Computed values

Compound	Space group	System	Theory	Remark	Result
YScCu2Ga2	P-3m1	In_Ga, 1-in-12 replacement	r2SCAN meta-GGA	-	average DOS within approximately ±0.4 eV of the Fermi level 0.471 states/eV per atom
Sr2PtPd3Ga4	P-4m2	-	v2-sregTM	-	average DOS within approximately ±0.4 eV of the Fermi level 0.512 states/eV per atom
W5Mo2	R-3m	-	rMS-RPBEl	-	average DOS within approximately ±0.4 eV of the Fermi level 0.509 states/eV per atom
Y2C2Se	P-1	O_C (site 2 of 2), 1-in-12 replacement	HSE06 hybrid DFT	doubtful: the cell isn't fully relaxed	average DOS within approximately ±0.4 eV of the Fermi level 0.178 states/eV per atom
CoAgAl3	P3m1	Sn_Al (8-fold site), 1-in-18 replacement	DFT (PBEsol)	-	average DOS within approximately ±0.4 eV of the Fermi level 0.296 states/eV per atom
Ti4C3N	Pm-3m	S_N, 1-in-4 replacement	DFT (PBEsol)	-	average DOS within approximately ±0.4 eV of the Fermi level 0.272 states/eV per atom
Ba4Sc2TaSnO12	I4/mmm	-	WC	-	average DOS within approximately ±0.4 eV of the Fermi level 0.511 states/eV per atom
TaNb2W8	C2/m	-	r2SCAN meta-GGA	-	average DOS within approximately ±0.4 eV of the Fermi level 0.413 states/eV per atom
E-phase TiNiSi	-	Ni_Ti[0], 24-atom simulation cell	r2SCAN meta-GGA	-	average DOS within approximately ±0.4 eV of the Fermi level 0.621 states/eV per atom
ZrPS	C2/m	-	HSE06 hybrid DFT	-	average DOS within approximately ±0.4 eV of the Fermi level 0.118 states/eV per atom
Sr2Rh3Pt	R-3m	Va_Sr[0], 24-atom simulation cell	DFT (PBEsol)	-	average DOS within approximately ±0.4 eV of the Fermi level 1.152 states/eV per atom
IrPt2S6	C2/m	-	vdW-DF-cx	-	average DOS within approximately ±0.4 eV of the Fermi level 0.438 states/eV per atom
CuMnBr6	C2/m	-	r2SCAN+rVV10	-	average DOS within approximately ±0.4 eV of the Fermi level 0.588 states/eV per atom; spin polarization near the Fermi level -13.86 %; largest local spin magnetic moment μ_spin 3.294 Bohr magnetons
Pd3Tl2SeS	R3m	-	DFT (PBEsol)	-	average DOS within approximately ±0.4 eV of the Fermi level 0.512 states/eV per atom; GH 19.11 GPa; Hill-averaged Young's modulus 52.47 GPa; maximum zone-centre vibrational frequency of the computational cell 337.5 1/cm; energy relative to the composition-weighted average of Pd3Tl2Se2 and Pd3Tl2S2 in their R-3m forms 0.615 meV atom⁻¹; VRH Poisson's ratio 0.373
YRh4B4	P42/nmc	Ga_B, 1-in-16 replacement	N12	-	average DOS within approximately ±0.4 eV of the Fermi level 0.414 states/eV per atom
C15 TiCo2	Fd-3m	Cu substituting for Ti, 1 in 8	DFT (PBEsol)	-	average DOS within approximately ±0.4 eV of the Fermi level 1.385 states/eV per atom
Ti2Ag	I4/mmm	Y_Ag, 1-in-9 replacement	optPBE-vdW	-	average DOS within approximately ±0.4 eV of the Fermi level 0.996 states/eV per atom
Ca3Pd4Al4	I-42m	-	HSE06 hybrid DFT	-	average DOS within approximately ±0.4 eV of the Fermi level 0.409 states/eV per atom
TaPt9Ga2	P4/mmm	Cd_Ga, 1-in-8 replacement	HSE06 hybrid DFT	-	average DOS within approximately ±0.4 eV of the Fermi level 0.356 states/eV per atom
Y8SiBi3Te4	R-3m	-	HSE06 hybrid DFT	-	average DOS within approximately ±0.4 eV of the Fermi level 0.310 states/eV per atom
MgV4AlC2	P-6m2	Al_V[0] (site 1 of 2), 32-atom simulation cell	LAK	-	average DOS within approximately ±0.4 eV of the Fermi level 0.564 states/eV per atom
Ti3VC2	P63/mmc	neutral V-on-Ti antisite (6-fold site), 48-atom cell	HSE06 hybrid DFT	doubtful: the cells may differ in a second way, such as a distortion that only some of them made, so their differences needn't come from the stated change	average DOS within approximately ±0.4 eV of the Fermi level 0.428 states/eV per atom
HfTi2N	Cmmm	Si substituting for Ti, 1 in 18	HSE06 hybrid DFT	-	average DOS within approximately ±0.4 eV of the Fermi level 0.364 states/eV per atom
Ba2Mg4Sn3Ge	P-4m2	Va_Sn[0] (5-fold site), 30-atom simulation cell	DFT (PBEsol)	-	average DOS within approximately ±0.4 eV of the Fermi level 0.241 states/eV per atom